{"formula": "indium zinc oxide (amorphous, 5 In per 1 Zn)", "case": "In atom (bonded to 6 O at 2.13 to 2.29 Å), pristine, quenched model 5", "xc": "LAK on r2SCAN geometries", "remark": "such values missed their lab check, which had only other elements; a learned potential made the glass", "C_Q(¹¹⁵In) [MHz]": 125}
{"formula": "zircon-type HfSiO4", "case": "complex formed by La replacing Hf and B replacing Si, energetically preferred configuration in each charge state", "xc": "r2SCAN", "remark": "not checked against measurements", "ε(0/1-) − E_v [eV]": 0.55, "pressure dependence of the (0/-1) level above E_V, d(E_T − E_V)/dP [meV/GPa]": -7, "∂(E_CBM − ε(0/-1))/∂P [meV/GPa]": 32}
{"formula": "reaction N2H4* → 2 NH2* on Ir(211) precovered with 1.6 hfac per nm²", "case": "1.82 nm² cell, hfac: hexafluoroacetylacetonate", "xc": "r2SCAN+rVV10//rev-vdW-DF2", "remark": "the same calculation in rev-vdW-DF2 missed its lab check on clean surfaces' barriers; any barrier to entering the layer is left out", "transition-state energy relative to the gas-phase reactant [eV]": -2.66}
{"formula": "amorphous In-Ga-Zn oxide (In:Ga:Zn = 10:1:1)", "case": "O atom (bonded to 4 In; 3.35 Å from the defect) at interstitial H (charge -1; as H on metal; nearest metals In at 1.7 Å, Zn at 2.2 Å, Ga at 3.0 Å, In at 3.1 Å and In at 3.5 Å)", "xc": "HSE06 on r2SCAN geometries", "remark": "such values missed their lab check; a learned potential made the glass; usually not the lowest form at this charge; includes a lasting rearrangement of the glass; the sign means little, as η is near 1", "C_Q (e²qQ/h) of ¹⁷O [MHz]": 1.31}
{"formula": "ordered Hf0.5Zr0.5O2", "sg": "Pc", "case": "complex formed by Y replacing Hf and Ti replacing Hf, polar orthorhombic phase, Hf and Zr in alternate (001) planes, charge 0, spin 1/2, about C1 symmetry, nucleus: O with 1 Hf at 2.13 Å, 1 Ti at 2.14 Å, 1 O at 2.26 Å and 1 Zr at 2.27 Å, with the most spin", "xc": "r2SCAN on HSE06 geometries", "remark": "a lower, rearranged state exists", "¹⁷O quadrupolar coupling constant C_Q [MHz]": -8.32, "N↑ − N↓ in the atom's Voronoi cell [electrons]": 0.562}
{"formula": "amorphous In2O3", "case": "O atom (neighbours In at 2.12 Å (which has 5 O), In at 2.14 Å (6 O), In at 2.22 Å (5 O), In at 2.28 Å (6 O)), defect-free, quenched sample 7, 1 eV broadening, energy scale calibrated to ZnO's measured peak", "xc": "r2SCAN with half a core hole", "remark": "such values missed their lab check; a learned potential made the glass", "oxygen K-edge photoabsorption onset (defined by σ reaching 0.25 Mb) [eV]": 531.64, "E_centroid (O K-edge XAS, 528–548 eV) [eV]": 538.32, "location of the 1st of 3 maxima in the O K-edge absorption cross-section [eV]": 533.5, "O K-edge absorption peak energy (2nd of 3 peaks) [eV]": 539.7, "E_peak (O K-edge absorption, peak 3 of 3) [eV]": 546.1}
{"formula": "solute Bi atom at the [1-10] symmetric tilt CSL boundary Σ19(331) in FCC Cu", "case": "one segregated atom for every 1.11 nm² of boundary", "xc": "RPBE", "remark": "only its sign in r2SCAN was checked against measurements", "free-surface minus interface segregation energy per solute atom (Rice-Wang, negative = embrittling), with the most stable site on either fracture surface [eV]": -1.76}
{"formula": "bare Ta(110) substrate", "case": "ordered monolayer of the phosphonic acid C18H39O3P (R-PO(OH)2 → RPO3* + H2, R = octadecyl), 5.21 molecules/nm², 2 per cell", "xc": "BEEF-vdW on rev-vdW-DF2 geometries", "remark": "not checked against measurements", "monolayer formation energy per molecule from the uncoated substrate and the vapor (negative values favorable) [eV]": -4.19, "work function of the unfunctionalized surface [eV]": 5.01}
{"formula": "B2H6 adsorbed on bare rutile SnO2(110)", "case": "coverage 0.78 per nm², intact", "xc": "r2SCAN+rVV10", "remark": "not checked against measurements; depends on the slab's thickness; at best metastable, as a reacted form is lower in r2SCAN+rVV10", "adsorption energy (negative if bound) [eV]": -0.85}
{"formula": "adsorbate-free Rh(111)", "case": "band of the antisymmetric deformation of CH3 bonded to Al and Rh (one mode per cell) at the reacting site after the step AlMe3 → AlMe2* + Me*, 1.0 nm² surface cell", "xc": "r2SCAN+rVV10", "remark": "not checked against measurements; the product may have lower forms", "out-of-plane IR intensity per cell [km/mol]": 0.0}
{"formula": "amorphous mixed oxide of indium, gallium and zinc in the atomic proportions 4:1:1", "case": "In atom (bonded to 5 O; to 6 O without the defect; 3.47 Å from the defect) at interstitial H (charge -1; as H on metal; nearest metals In at 1.8 Å, In at 3.1 Å, In at 3.4 Å, In at 3.5 Å and In at 3.5 Å)", "xc": "LAK on r2SCAN geometries", "remark": "such values missed their lab check, which had only other elements; a learned potential made the glass; usually not the lowest form at this charge", "C_Q(¹¹⁵In) [MHz]": 207}
{"formula": "anatase TiO2 with 2 Y for Ti and 1 Mo for Ti in 16 formula units", "case": "lowest arrangement found, stress-free, space group P1, the ideal anatase cell's axes a ≤ b", "xc": "LDA", "remark": "not checked against measurements; the cell is polar, so this may be a frozen ferroelectric's response; includes local shifts around the defects", "ionic dipole moment per unit volume from formal charges [μC/cm²]": 6.2}
{"formula": "wurtzite AlN", "sg": "P63mc", "case": "complex formed by Y replacing Al and B replacing Al, energetically preferred configuration in each charge state", "xc": "HSE06", "remark": "a charge isn't stable at this strain; not checked against measurements", "formation energy at +2% (001) biaxial strain relative to the unstrained crystal, charge state -1, Fermi level at the valence band maximum [meV]": -829}
{"formula": "water-driven breaking of the Si–O bond in Si(OH)3–OPO(OH)2 (model cluster for PSG) in aqueous solution, promoted by NH3", "case": "3 additional explicit water molecules, 1 M etchant, associative mechanism", "xc": "LC-ωPBE-D3(BJ)/SMD//B3LYP-D4", "remark": "this method missed its lab check; the change with temperature is unreliable", "log10(k_Eyring/s⁻¹) per bond at 80 °C with 1 mol/L etchant": 5.5}
{"formula": "CoSi2", "sg": "Fm-3m", "case": "random distribution of silicon vacancies, starting from ferromagnetic order, with defects on 18% of silicon positions, or 12.1 out of 100 sites in the crystal", "xc": "PBEsol", "remark": "the lattice partly rebuilt itself on relaxing; a cell changed shape, which a film might not allow; not fully relaxed", "minimum interatomic distance r_min for Co-Co pairs [Å]": 2.39, "shortest Co–Si distance [Å]": 2.10, "minimum interatomic distance r_min for Si-Si pairs [Å]": 2.35}
{"formula": "Mn-doped SiGe (F-43m, 6.25% of Si sites substituted, 1.5×10²¹ cm⁻³)", "case": "non-SOC calculation, ordered alloy host at its undoped r2SCAN lattice constants, periodic neutral impurity array", "xc": "TASK on r2SCAN geometries", "remark": "not checked against measurements; its carriers are neither clearly free nor bound; the valence band edge is ill-defined", "ΔE_VBM (doped − undoped, lowest sublevel, maj. spin) [eV]": -0.713, "spectral weight (SW) of the lowest-energy majority-spin level arising from VBM splitting [%]": 33, "energy of the second-lowest majority-spin VBM-derived level relative to the undoped VBM [eV]": 0.763, "spectral weight of the second-lowest VBM-derived level (majority spin) [%]": 62}
{"formula": "amorphous mixed oxide of indium, gallium and zinc in the atomic proportions 2:2:1", "case": "O atom (neighbours In at 2.04 Å (which has 5 O), In at 2.09 Å (5 O), Zn at 2.31 Å (6 O), In at 2.37 Å (6 O)), defect-free, melt-quenched sample 6, broadened by 1 eV, energy scale aligned to the experimental peak of ZnO", "xc": "r2SCAN with a full core hole", "remark": "not checked against measurements; a learned potential made the glass", "O K-edge absorption cross section at the 1st of 4 peaks [Mb]": 0.78, "peak absorption cross section at the oxygen K edge (2nd peak out of 4) [Mb]": 0.77, "oxygen K-edge X-ray absorption cross section at peak 3 of 4 [Mb]": 0.66, "σ_peak (O K-edge, peak 4 of 4) [Mb]": 0.42}
{"formula": "amorphous In-Ga-Zn oxide (In:Ga:Zn = 1:3:2)", "case": "Ga atom (bonded to 4 O; 3.82 Å from the defect) at an O vacancy with one H 3.6 Å away (charge -1; as H on metal; the missing O was bonded to 1 Ga and 3 Zn; the metals nearest to the vacant site are Zn at 1.2 Å, Ga at 1.6 Å, Zn at 2.4 Å, Ga at 3.0 Å and Ga at 3.5 Å)", "xc": "r2SCAN", "remark": "not checked against measurements; a learned potential made the glass; metals trap two of the electrons, and in HSE06 such forms are almost never as stable as charge +1; without the cell's charged background, about 0.2 eV higher per unit of positive charge; with the core hole its sign may differ", "ΔE_B(Ga 1s, initial state) with respect to the pristine-film Ga average [eV]": -0.15, "initial-state chemical shift of the Ga 1s XPS binding energy from the same atom's defect-free value [eV]": 0.00}
{"formula": "Pd2Si", "sg": "P-62m", "case": "Cl trapped at a vacancy of Pd, the lowest of the inequivalent Pd sites, Cl next to 6 Pd and 5 Si, host Si displaced off the lattice sites", "xc": "PBEsol on rescaled r2SCAN geometries", "remark": "not checked against measurements", "interstitial Cl–vacancy binding energy without zero-point correction (positive = attractive) [eV]": 1.50, "E_b(Cl–vacancy) for interstitial Cl (positive = bound, incl. r²SCAN ZPE) [eV]": 1.50}
{"formula": "Cu replacing Ni at the coincidence heterointerface of NiAl(110) and the Si-terminated (111) face of 3C-SiC", "case": "area per solute 1.16 nm², supercell with 10:14 surface cells, rotation angle 10.9°, in-plane strains in SiC of 1.4% and -0.6%", "xc": "PBEsol", "remark": "not checked against measurements; an idealized interface, with no sites tried inside the SiC", "lowest segregation energy, referenced to a substitutional site in bulk NiAl (negative values favour segregation) [eV]": -0.22}
{"formula": "HfOsP", "sg": "P-62m", "xc": "PBEsol", "remark": "not checked against measurements; the lattice has imaginary phonons at 295 K in one or more functionals", "spin-summed Fermi surface area [Å⁻²]": 19.9, "⟨v_F⟩ [×10⁵ m/s]": 3.31, "density of states at the Fermi level [states/(eV atom)]": 0.703}
{"formula": "Hf(NMe2)4 adsorbed on hydroxylated MgO(111), with 13.1 bridging OH per nm²", "case": "molecular adsorption, coverage 1.09 nm⁻²", "xc": "r2SCAN+rVV10", "length of the shortest adsorbate-to-surface Hf-O bond [Å]": 2.37, "shortest H···N hydrogen-bond distance (surface O-H donor) [Å]": 1.89, "maximum adsorption-induced Hf–N bond length change [Å]": 0.071}
{"formula": "amorphous In-Ga-Zn oxide (In:Ga:Zn = 2:1:3)", "case": "Zn atom (bonded to 4 O; 3.64 Å from the defect) at an O vacancy (charge 0; the missing O was bonded to 2 In and 1 Zn; nearest metals In at 1.7 Å, In at 2.2 Å, Zn at 2.4 Å, In at 3.0 Å and In at 3.1 Å)", "xc": "LAK on r2SCAN geometries", "remark": "such values missed their lab check; a learned potential made the glass", "QCC C_Q for Zn-67 [MHz]": 12.8}
{"formula": "free-standing (001) slab of polar orthorhombic (Pca21) ZrO2 with 6 cation layers", "case": "polar axis c, 1×2 cell, 2 OH⁻ on the positive face and 2 H⁺ on the negative face, doped with 1 La for Zr plus 1 interstitial H per 53 Å² cell, dopants in the outermost cation layer at the positive face", "xc": "r2SCAN on r2SCAN+rVV10 geometries", "remark": "the same calculation in r2SCAN+rVV10 missed its lab check; includes a rearrangement of a face with the dopants in the middle", "ΔE_seg referenced to the film's central layers (negative if exothermic) [eV per La]": -1.617}
{"formula": "α-cristobalite SiO2(101) with 4.9 single silanols per nm²", "case": "etch step (*O)3SiCl + HCl(g) + H2O(g) → (*O)2SiCl2 + *OH + H2O(g) (HCl breaking the Si-O back bond, with H2O as the proton's relay), 1.63 nm² cell", "xc": "r2SCAN+rVV10", "remark": "charges from the smooth valence density", "net atomic charge of the reacting Si in the TS from Bader analysis [e]": 3.11, "net atomic charge of the reacting Cl in the TS from Bader analysis [e]": -0.74}
{"formula": "diamond-cubic Ge", "case": "interstitial Mn, at the measured lattice, charge +1, spin 2, about C3v symmetry, nucleus: Ge with 4 Ge at 2.44 to 2.45 Å, 6.32 Å from the atom with the most spin, mean of 6 alike", "xc": "HSE06", "remark": "the isotropic part lacks core polarization", "isotropic hyperfine coupling A_iso of the ⁷³Ge nucleus [MHz]": 1.41, "anisotropic ⁷³Ge hyperfine coupling constant b (A∥ = a + 2b) [MHz]": -0.04}
{"formula": "diamond cubic Si", "case": "complex formed by interstitial Cl and Bi on a lattice site, net magnetization 0 μB (q = +2), 1 μB (q = +1)", "xc": "HSE06", "remark": "one charge is never the lowest (negative U); the pair isn't bound at some charges; such values missed their lab check", "Franck–Condon shift d_FC in charge state +2, from the geometry of charge state +1 [eV]": 0.27, "S_HR in charge state +2, from the geometry of charge state +1": 13, "1D effective phonon energy ħΩ, charge +2, +2/+1 CCD [meV]": 22, "1D effective phonon energy ħΩ, charge +1, +2/+1 CCD [meV]": 14, "emission FWHM at 0 K for hole capture in charge state +1 [eV]": 0.18}
{"formula": "O-site N with added H close to the a-Al2O3/a-InGaZnO4 interface", "case": "d_int = 0.6 Å (in a-InGaZnO4, from interface #2)", "xc": "HSE06", "remark": "one site in one model; includes a wider rearrangement of the stack; an unsure charge correction; the passivant doesn't stay bonded at the defect; not checked against measurements", "energy released on binding a free H atom, with the defect in charge state +3 both before and after [eV]": 3.78, "energy released on binding a free H atom, with the defect in charge state +2 both before and after [eV]": 4.51}
{"formula": "SiHCl2 adsorbed on the N(CH3)2-precovered Si-terminated Mo3Si(110) surface (3.7 N(CH3)2/nm²)", "case": "supercell area of 1.35 nm²", "xc": "optB88-vdW//rev-vdW-DF2", "remark": "the same calculation in rev-vdW-DF2 missed its lab check on clean surfaces; the search may have missed a lower arrangement of the layer", "E_f [HCl(g)/SiH4(g)/H2(g) reference] [eV]": -2.61, "ΔE_ads relative to the clean surface (positive = weaker adsorption) [eV]": 0.23}
{"formula": "TaAs", "sg": "I41md", "case": "free-standing 0.59 nm thick (001) film, 4 atomic layers, unlike faces with the top one Ta-terminated, with 8.4 N atoms/nm² adsorbed in an ordered layer on the top face", "xc": "r2SCAN", "N(E_F) per atom of the conductor [states/(eV atom)]": 0.991}
{"formula": "amorphous mixed oxide of indium, gallium and zinc in the atomic proportions 1:1:2", "case": "O atom (bonded to 2 In and 2 Zn; 3.10 Å from the defect) at an O vacancy holding one H (charge -1; as H on metal; the missing O was bonded to 2 In and 2 Zn; nearest metals Zn at 1.9 Å, In at 2.1 Å, Zn at 2.7 Å, In at 3.0 Å and Ga at 3.2 Å)", "xc": "r2SCAN", "remark": "not checked against measurements; a learned potential made the glass; metals trap two of the electrons, and in HSE06 such forms are almost never as stable as charge +1; without the cell's charged background, about 0.2 eV higher per unit of positive charge; with the core hole its sign may differ", "ΔE_B(O 1s, initial state) with respect to the pristine-film O average [eV]": 0.01, "initial-state chemical shift of the O 1s XPS binding energy from the same atom's defect-free value [eV]": 0.05}
{"formula": "NH2 on GaAs(110) where each outermost Ga holds one OH and each outermost As holds one H", "case": "coverage 0.74 per nm², reacted: NH3 (with H from the surface, unbound)", "xc": "HSE06-D3//r2SCAN+rVV10", "remark": "not checked against measurements; the surface is metastable, as it has a lower form; other products may be lower", "reactive chemisorption energy, gas-phase reference (negative = exothermic) [eV]": -2.26}